Simulation summary

| compound | system | theory | remark | result |
|---|---|---|---|---|
| thermal ALD of NiSi on Ni/Si-terminated NiSi(111) from Ni(tmeda)Cl2, then SiH2I2 | doses: 10 Pa for 2 s then 100 Pa for 10 s, with 5 s purges, tmeda: tetramethylethylenediamine | a mean-field microkinetic model on r2SCAN+rVV10//rev-vdW-DF2 (worse than guessing on published processes) | this model missed its lab check; growth from the precursor alone may be false; the model has no sink for the precursor's carbon, so any that stays limits growth; some by-products' volatility is assumed; the precursor may be bound too weakly, as this method favours another spin; no growth of NiSi, with solid NiI2 favoured; that may be false, as this functional puts deposition too far uphill | net Ni growth per cycle at 100 °C 0.00 atoms/nm²; net Si growth per cycle at 100 °C 0.00 atoms/nm² |
| layered hexagonal ZnO alloyed with Na and Al (4.17% and 4.17% of the cation sublattice, respectively), flat layers imposed | stress-free, Zn₄₄Na₂Al₂O₄₈ SQS supercell, one configuration | DFT-LDA | not checked against measurements | a-axis lattice constant 3.378 Å; c-axis lattice parameter 4.399 Å |
| C on O's site with added H near the interface of amorphous SiO2 on amorphous InGaZnO4 | 6.4 Å into the amorphous InGaZnO4 from interface 2 | HSE06 hybrid DFT | one site in one model; includes a wider rearrangement of the stack; an unsure charge correction; its depth differs with its charge; not checked against measurements | binding energy Eb referenced to an isolated H atom, positive for a bound state, with the defect charge unchanged at +6 0.42 eV; binding energy Eb referenced to an isolated H atom, positive for a bound state, with the defect charge unchanged at +4 1.18 eV; binding energy Eb referenced to an isolated H atom, positive for a bound state, with the defect charge unchanged at +3 3.74 eV; H binding energy with EF at the valence band edge of a-InGaZnO₄ (free-atom reference, positive = bound) 5.46 eV; Eb(H) at EF = midgap of a-InGaZnO₄ (vs. free H atom, Eb > 0 means bound) 4.15 eV |
| non-crystalline Ga₂O₃ | Ga atom (with a share of the trapped electrons; neighbours O at 1.87, 1.88 and 1.91 Å; nearest metal Ga at 2.50 Å; 1.5 Å from the defect) at an O vacancy (charge 0; the missing O was bonded to 3 Ga; nearest metals Ga at 1.5 Å, Ga at 1.6 Å, Ga at 2.1 Å, Ga at 3.2 Å and Ga at 3.4 Å) | r2SCAN meta-GGA | a learned potential made the glass | ns(defect) − ns(no defect) within the same atom's sphere 0.08 |
| MgF₂(110) | reaction Mg(THF)2* + 2 F* → Mg vacancy + MgF2(THF)2(g) at a top Mg atom (originally bonded to 5 F), 1.58 nm^2 surface supercell | r2SCAN+rVV10 | not checked against measurements; a state may be metastable | energy change on desorption of the etch product 4.95 eV |
| 4H-SiC | Os_Si, 4H polytype, charge +2, spin 1, on the quasi-cubic site of Si, about C3v symmetry, nucleus: Si with 4 C at 1.86 to 1.94 Å, 3.11 Å from the atom with the most spin, mean of 3 alike | PBEsol on HSE06 geometries | the isotropic part lacks core polarization | isotropic hyperfine interaction with the ²⁹Si nucleus -21.3 MHz; axial component b of the ²⁹Si hyperfine tensor (A∥ = a + 2b) -2.90 MHz |
| gallium zinc oxide (amorphous, 1 Ga per 2 Zn) | Zn atom (bonded to 4 O; 3.95 Å from the defect) at an O vacancy holding two H (charge +2; as one H on metal and a hydroxyl; the missing O was bonded to 1 Ga and 3 Zn; nearest metals Ga at 1.7 Å, Zn at 2.3 Å, Zn at 2.8 Å, Zn at 3.0 Å and Zn at 3.4 Å) | r2SCAN meta-GGA | not checked against measurements; a learned potential made the glass; without the cell's charged background, about 0.2 eV higher per unit of positive charge; with the core hole its sign may differ | initial-state contribution to the Zn 1s binding energy shift from the average over Zn atoms in the defect-free film 0.48 eV; Zn 1s BE shift (initial state only, same atom, defective minus pristine) 0.01 eV |
| interstitial O near the interface of Hf0.5Zr0.5O2/SiO2 on Si(001) | 1.9 Å into the amorphous Hf0.5Zr0.5O2 from interface 2, the first interface of SiO2 with Hf0.5Zr0.5O2, bonded to 2 Hf + 1 O at charge 0, bonded to 2 Hf + 1 Zr at charge -2 | HSE06 hybrid DFT | one site in one model; one charge is only metastable; this method missed its lab check; includes rebonding | ΔQ (0/-2) 19.3 amu^½ Å |
| the aqueous oxidation of the Si-Ge bond of Si(OH)2F-GeH3 (a cluster model of SiGe) by H2O2 | 3 further explicit waters, etchant at 1 mol/L, multistep oxidation | PBE0-D3(BJ)/SMD//B3LYP-D4 | this method missed its lab check; the change with temperature is unreliable; ωB97M-V's barriers for Ge and SiGe are far above those from measured etch rates | base-10 logarithm of the per-bond Eyring rate in s⁻¹ at 80 °C and an etchant concentration of 1 mol L⁻¹ 1.0 |
| gaseous Al(OH2) | name: aquaaluminium | B2GP-PLYP-D3(BJ)//ωB97X-D3(BJ) | not checked against measurements; a structure keeps a stray imaginary mode; the neutral has a lower form; this method's vertical and adiabatic electronic energies are in an impossible order, so at least one is poor | EA_ad (rearranged anion structure) 2.76 eV |
| initially bare Si₀.₅Ge₀.₅(100)-p(2×2) with buckled dimers after adsorption of 6.5 HF per nm² | 1.23 nm^2 surface supercell | r2SCAN+rVV10 | a rebuilt layer, which a real surface needn't reach; from a provisional projection; one random arrangement of the alloy | avg. ICOHP of intact Si–Ge/Si–Si back bonds, after modification, surface Si with 1 added H -5.48 eV |
| 4-atom Sb cluster on hydroxylated α-Al₂O₃(0001), with 15.3 bridging OH per nm² | unreacted adsorbed state | HSE06+D3(BJ)//r2SCAN+rVV10 | the same calculation in r2SCAN+rVV10 missed its lab check; the flat form isn't level | flat-lying to heaped or upright conversion energy -1.63 eV |